clean Ge(100)-p(2×2) surface with asymmetric dimers, N atom (in C8H24N4Ta; bonded to 2 C and Ta; N-C 1.45 to 1.46 Å, N-Ta 1.97 Å) of reacted Ta(NMe2)5 (split into C8H24N4Ta (on Ge) and C2H6N (on Ge)), areal coverage of 0.78 per square nanometer by HSE06 ΔSCF on r2SCAN+rVV10 geometries (remark: its lab check passed, but had no case like this; other products may be lower) → binding energy E_b of the nitrogen 1s level with respect to the vacuum level of the surface without adsorbates (calibrated to one measured line) 403.63 eV
wurtzite AlN, Hf-Mg pair (HfAl–MgAl), charge +1, spin 1/2, about Cs symmetry, nucleus: Hf with 5 N at 2.01 to 2.92 Å, part of the defect, 5.03 Å from the atom with the most spin by DD-PBE0 on HSE06 geometries → site spin magnetisation (Voronoi-cell integration) 0.002 electrons
WC [P-6m2, No. 187], one F atom captured by the C monovacancy, F coordinated by 6 W and 8 C, vacancy formation energy included, F from HF releasing H2, removed C referenced to elemental C by r2SCAN+rVV10 on rescaled r2SCAN geometries (remark: not checked against measurements) → solution energy E_sol excluding zero-point energy 3.12 eV, energy of dissolution (r2SCAN ZPVE included) 3.07 eV
reaction TaCl4(NH2)(g) + e⁻ → TaCl4⁺(g) + NH2(g) + 2e⁻ by CCSD(T)//ωB97X-D3(BJ) (remark: not checked against measurements) → thermochemical onset at 0 K 10.81 eV
SiHCl3(g) + Si(CH3)3(N(CH3)2)(g) → SiCl3N(CH3)2(g) + SiH(CH3)3(g) by transition-state theory with Eckart tunneling on r2SCAN-D4//ωB97X-D3(BJ) (remark: not checked against measurements) → log10 k_HPL at 100 °C (k in cm³/molecule/s) -30.5, log10 k_HPL at 200 °C (k in cm³/molecule/s) -27.6, log10 k_HPL at 300 °C (k in cm³/molecule/s) -25.7, log10 k_HPL at 400 °C (k in cm³/molecule/s) -24.3
fragmentation of surface-bound SiHN(C(CH3)(NCH(CH3)2))(CH(CH3)2) into the adsorbates N,N'-diisopropylacetamidinate and SiH on the cobalt/silicon-terminated (110) face of CoSi2, iPr-amd: N,N'-diisopropylacetamidinate by RPBE//rev-vdW-DF2 (remark: the barrier may be too low, as DFT didn't follow the whole path) → reaction barrier measured from the adsorbed reactant 0.33 eV
β-ZrF4(100) bearing one additional ZrF4 unit, reaction Zr* + 4 F* + 3 iPrOH(g) → ZrF(OiPr)3(g) + 3 HF(g) at the added Zr atom (originally bonded to 6 F), 1.54 nm² surface cell by HSE06-D3(BJ)//r2SCAN+rVV10 (remark: r2SCAN+rVV10 missed its lab check on which materials etch) → ΔE_rxn per atom removed (overall reaction) 2.69 eV
ordered Ga0.5Al0.5Sb [P-4m2, No. 115], substitutional Sc on the Al site (ScAl), alloy with an ordered atomic arrangement by HSE06 → stable dopant charge state q (the only one) 0.00 e
P21/c Hf0.25Zr0.75O2 with 3.12% of the cations replaced by Mg, charge-balanced by O vacancies at 1.56% site concentration, zero external stress, random alloy modelled by one Zr24Hf7MgO63 SQS by LDA (remark: not checked against measurements) → calculated band gap (counting any defect levels) 3.67 eV
surface-hydroxylated α-Al2O3(0001) with bridge-bonded OH at an areal density of 15.3 nm⁻², band of the Al-O stretch of OH bonded to two Al (one mode per cell) at the reacting site after the step O-H* + SiMe3Cl → O-SiMe3* + HCl, cell area 1.4 nm² by r2SCAN+rVV10 (remark: such values missed their lab check in r2SCAN+rVV10; the product may have lower forms; less sure, as it couples to atoms that were held) → wave number (harmonic) 665 cm-1
cubic diamond (C), Be–vacancy pair (BeC–VC), net magnetization 1 μB (q = -1), 2 μB (q = -2) by DD-r2SCAN → charge-state transition level (1-/2-) referenced to the VBM 2.68 eV, charge-state transition level (1-/2-) under the CBM 2.90 eV
fluorine-terminated rutile SnO2(110) at 9.3 F nm⁻², reaction Sn* + F* + Hdmae(g) → Sn(dmae)* + HF(g) (dmae = 2-dimethylaminoethoxide) at a top Sn atom (originally bonded to 5 O and 1 F), 1.29 nm² surface cell by r2SCAN+rVV10 (remark: not checked against measurements; a ligand is more a radical than an anion; a state may be metastable; its electronic state is in doubt; sensitive to the slab's thickness) → ligand-uptake reaction energy -0.70 eV
GaSb (space group F-43m) doped with 5.5×10²⁰ cm⁻³ Mg occupying 3.12% of the Ga sublattice, neutral dopants in a periodic supercell, lattice constants fixed at the undoped r2SCAN+rVV10 values, without SOC by r2SCAN (remark: not checked against measurements) → p/N_A 1
Si adatom on Cu(110) by transition-state theory on RPBE with r2SCAN+rVV10's prefactor (remark: the same calculation in r2SCAN+rVV10 missed its lab check on barriers) → single-path hopping rate in the most favourable direction at 25 °C 2.1e+07 s⁻¹, single-path hopping rate in the most favourable direction at 100 °C 2.4e+08 s⁻¹, single-path hopping rate in the most favourable direction at 250 °C 4e+09 s⁻¹, single-path hopping rate in the most favourable direction at 400 °C 1.9e+10 s⁻¹
interface model of orthorhombic Hf0.5Zr0.5O2(100) on a-SiO2, Hf atom (bonded to 6 O at 1.95 to 2.32 Å; 2.7 Å from the defect's centre; 1.3 Å into the orthorhombic Hf0.5Zr0.5O2 from the interface) at an O vacancy (charge +2; 3.0 Å into the orthorhombic Hf0.5Zr0.5O2 from the interface) in a stack by HSE06 ΔSCF (remark: atoms' shifts narrowly missed their lab check; one small model of the interface; the alloy is an ordered stand-in; the frozen core made Hf's shifts 21% too large in test molecules) → defect-induced shift in the Hf 4f binding energy of the same atom 0.31 eV
aqueous Ti-O scission with NH3 as the etching species (Ti(OH)3-OTi(OH)3 cluster for TiO2), plus 3 explicit H2O, etchant conc. 1 M, route beginning with attachment of the incoming group to the metal by r2SCAN-D4/SMD//B3LYP-D4 (remark: this method missed its lab check; B3LYP-D4 and ωB97M-V disagree, so the saddle may be misplaced; the metal has fewer neighbors than in many solids, so may react far more easily than its film; the metal may hold too few waters; ωB97M-V's barriers on metals are below measured ones; forms with a further bridge, which can be much lower, were left out) → per-bond log10 TST rate (rate in s⁻¹) for 1 M etchant at T = 25 °C 2.6
the reaction CH3CN* → CH2CN* + H* on Al/Co-terminated CoAl(110) precovered with 14.3 Al per nm², 0.91 nm² cell by harmonic transition-state theory on optB88-vdW//rev-vdW-DF2 (remark: the same calculation in rev-vdW-DF2 missed its lab check on clean surfaces' barriers) → log10 of the forward rate coefficient in s⁻¹ at 200 °C 4.1, log10 of the forward rate coefficient in s⁻¹ at 300 °C 5.6, log10 of the forward rate coefficient in s⁻¹ at 400 °C 6.6, base-10 logarithm of the per-site reverse rate constant in s⁻¹ at 300 °C and unit coverages 0.6, log10 of the reactive sticking probability at 300 °C -0.1
hexagonal GaN, In-Mg pair (InGa–MgGa), charge 0, spin 1/2, about C1 symmetry, nucleus: In with 4 N at 2.07 to 2.13 Å, part of the defect, 4.6 Å from the atom with the most spin by DD-PBE0 on HSE06 geometries (remark: may not be the lowest state of this charge; the cell is far too small for this state; sensitive to the k-mesh) → e²Qq/h of ¹¹⁵In -91.7 MHz, site spin magnetisation (Voronoi-cell integration) -0.001 electrons
amorphous indium gallium zinc oxide with an atomic ratio of In:Ga:Zn = 10:1:1, O atom (bonded to 3 In and 1 Zn; 2.88 Å from the defect) at an O vacancy with one H 2.5 Å away (charge -1; as H on metal; the missing O was bonded to 3 In and 1 Ga; the metals nearest to the vacant site are Ga at 1.6 Å, In at 2.1 Å, In at 2.2 Å, In at 2.4 Å and In at 3.6 Å) by LAK on r2SCAN geometries (remark: such values missed their lab check; a learned potential made the glass; the structure isn't a minimum in HSE06; metals trap two of the electrons, and in HSE06 such forms are almost never as stable as charge +1) → oxygen-17 quadrupolar coupling C_Q -2.62 MHz
ZrO2:(La,Nb) in the polar Pca2₁ phase, on 6.25% and 6.25% of cation sites respectively, (001) thin film, in-plane biaxial strain +2%, one Zr28La2Nb2O64 quasirandom supercell, homogeneous ferroelectric switching along the Pbcm path in which O²⁻ penetrates the cation planes by r2SCAN+rVV10 (remark: not checked against measurements) → ΔE_sw (switching barrier) 135.9 meV per formula unit, relative energy of the reversed state (initial state = 0, dopants not redistributed) 0.9 meV per formula unit, spontaneous polarisation along c, taken as half the switched charge 72.7 μC/cm²
amorphous indium gallium zinc oxide with an atomic ratio of In:Ga:Zn = 2:1:3, O atom (neighbours Zn at 1.86 Å (which has 4 O), Zn at 1.90 Å (4 O), In at 2.09 Å (5 O)), sample 3, generated by quenching, no defect introduced, smeared by 1 eV, energy axis anchored to the peak position measured for ZnO by LAK with a full core hole on r2SCAN geometries (remark: not checked against measurements; a learned potential made the glass) → X-ray absorption cross-section σ at O K-edge peak 1 of 3 1.09 Mb, cross section at the 2nd of 3 maxima in the O K-edge NEXAFS 0.66 Mb, σ_peak (O K-edge XAS, peak 3 of 3) 0.48 Mb
reaction SiH3CH3* → CH3* + SiH3* on Si-terminated PtSi(011) (axes b < a < c) precovered with 15.8 Si per nm², surface cell area 1.58 nm² by rev-vdW-DF2 (remark: this method missed its lab check on clean surfaces' barriers; the search may have missed a lower arrangement of the layer; it binds differently on the clean surface) → transition-state energy relative to that on the clean surface, both referenced to the gas phase 0.54 eV
a-InGaO (In:Ga = 1:2), O atom (bonded to 2 In and 1 Ga; 2.63 Å from the defect) at an O vacancy (charge +2; the missing O was bonded to 1 In and 2 Ga; nearest metals Ga at 1.8 Å, In at 2.1 Å, Ga at 2.6 Å, Ga at 3.2 Å and In at 3.3 Å) by LAK on r2SCAN geometries (remark: such values missed their lab check; a learned potential made the glass; includes a lasting rearrangement of the glass) → oxygen-17 quadrupolar coupling C_Q 4.13 MHz
Au [Fm-3m, No. 225], vacancy-mediated migration of Sc, on the Au sublattice, in a pair with one Au vacancy by r2SCAN → Bader atomic charge of scandium in the transition-state configuration 1.77 e, m_Sc at the TS 0 Bohr magnetons, saddle-point relaxation volume -2.5 Å³, shortest Sc–Au separation in the transition-state geometry 2.69 angstrom
amorphous phase of InGaZnO4 (270 K/ps quench), O atom (neighbours Ga at 1.90 Å (which has 5 O), Ga at 2.04 Å (5 O), In at 2.12 Å (6 O), In at 2.30 Å (6 O)), sample 7, generated by quenching, no defect introduced, smeared by 1 eV, energy axis anchored to the peak position measured for ZnO by r2SCAN with a full core hole (remark: such values missed their lab check; a learned potential made the glass) → E_onset (O K-edge, σ = 0.25 Mb) 532.30 eV, O K-edge absorption centroid position in the 528–548 eV window 538.91 eV, position of the 1st of 2 absorption peaks at the O K edge 534.0 eV, absorption peak position E_peak at the O K edge (peak 2 of 2) 540.8 eV
4H-SiC [P63mc, No. 186], defect pair of substitutional Be on the Si site and substitutional vanadium on the Si site, 4H polytype, charge 0, spin 1/2, on the hexagonal site of Si and the quasi-cubic site of Si, about C1 symmetry, nucleus: Si with 4 C at 1.86 to 1.90 Å, 1.86 Å from the atom with the most spin, the 2nd highest in isotropic coupling's size of 3 such by HSE06 (remark: the isotropic part lacks core polarization) → ²⁹Si a_iso 25.3 MHz, A_dip(²⁹Si) (A∥ = A_iso + 2A_dip) 0.76 MHz
amorphous In-Zn oxide (In:Zn = 1:2), In atom (bonded to 6 O; 2.83 Å from the defect) at interstitial H (charge -1; as a hydroxyl; nearest metals Zn at 2.3 Å, Zn at 2.5 Å, In at 2.6 Å, In at 2.6 Å and In at 2.8 Å) by r2SCAN (remark: not checked against measurements; a learned potential made the glass; it may ionize in a larger cell; metals trap two of the electrons, and in HSE06 such forms are almost never as stable as charge +1; includes a lasting rearrangement of the glass; without the cell's charged background, about 0.2 eV higher per unit of positive charge; with the core hole its sign may differ) → In 1s BE shift (initial state only) vs. mean In BE of the defect-free film 0.05 eV, change in the atom's initial-state In 1s binding energy on introducing the defect 0.24 eV
an O vacancy near the interface of SiO2 on the polar faces of 4H-SiC, 2.6 Å into the amorphous SiO2 from interface 2, the C face, (000-1), of 4H-SiC against SiO2, total charge 0, reaction: Si-Si + H2 → Si-H + H-Si by r2SCAN + transition-state theory with a kT/h prefactor (remark: one path at one site in one model; not checked against measurements) → common logarithm of the forward rate coefficient in s⁻¹, with zero-point correction, at 125 °C -13.3, common logarithm of the forward rate coefficient in s⁻¹, with zero-point correction, at 400 °C -2.4, log10 k_−1 (k_−1 in s⁻¹, reverse step, ZPE-corrected) at 125 °C -27.6, log10 k_−1 (k_−1 in s⁻¹, reverse step, ZPE-corrected) at 400 °C -10.8
α-cristobalite SiO2(101) with 4.9 Q³ silanols/nm², Ni atom (in CHNiO2; bonded to 2 O and C, and to 2 O of the surface) of the adsorbed product of the step O-Ni(C5H5)* + HCOOH → O-Ni(O2CH)* + CpH (earlier: NiCp2 binds at O-H and loses Cp as CpH), areal coverage of 0.61 per square nanometer by r2SCAN on r2SCAN+rVV10 geometries (remark: the product may have lower forms; less sure, as electrons probably drifted into a level that the hole pulls down) → Q_Bader of Ni (final state, incl. core-hole charge) 1.13 e, local spin moment m_s(Ni) with the core hole present 0.55 Bohr magnetons, Bader electrons gained by the adsorbate upon core-hole creation (overestimates the charge transfer) 0.70
amorphous indium gallium zinc oxide with an atomic ratio of In:Ga:Zn = 3:1:1, In atom (bonded to 5 O and 1 H; to 5 O without the defect; 1.93 Å from the defect) at interstitial H (charge -1; as H on metal; nearest metals In at 1.9 Å, In at 1.9 Å, Ga at 3.2 Å, Ga at 3.3 Å and Ga at 3.3 Å) by r2SCAN (remark: such values missed their lab check, which had only other elements; a learned potential made the glass; usually not the lowest form at this charge) → ¹¹⁵In quadrupole coupling C_Q (eQV_zz/h) -158 MHz, asymmetry parameter η of the electric field gradient tensor 0.63
SiH2I adsorbed on Si-terminated MnP-type RhSi(011) (axes b < a < c) precovered with 4.4 CH2CHCH2 per nm², surface cell area 1.58 nm² by rev-vdW-DF2 (remark: the layer rearranges into a higher form than its reference, and a lower one may exist) → nearest-neighbour Si_ads–Rh_surf distance 2.32 angstrom, nearest-neighbour H_ads–Rh_surf distance 1.73 angstrom, longest Si–H bond in the adsorbed species 1.69 angstrom, r(Si–I) within the adsorbate 2.56 angstrom
gas-phase dissociative ionization e⁻ + CoCp(CO)(NMe3) → CoCp(NMe3)⁺ + CO + 2 e⁻ by B2GP-PLYP-D3(BJ)//ωB97X-D3(BJ) (remark: not checked against measurements; a ground state's spin is unsure; spin-contaminated) → thermochemical onset at 0 K 6.46 eV